Calculated properties

## TiCoZnAl intermetallic (space group F-43m)
DFT (r2SCAN) results
mean atoms-in-molecules (AIM) basin volume for Ti: 10.1 Å3
mean atoms-in-molecules (AIM) basin volume for Co: 18.7 Å3
mean atoms-in-molecules (AIM) basin volume for Zn: 16.2 Å3
mean atoms-in-molecules (AIM) basin volume for Al: 8.2 Å3

## ScHfZn4 intermetallic (space group F-43m)
DFT (r2SCAN) results
mean atoms-in-molecules (AIM) basin volume for Sc: 12.0 Å3
mean atoms-in-molecules (AIM) basin volume for Hf: 18.2 Å3
mean atoms-in-molecules (AIM) basin volume for Zn: 16.9 Å3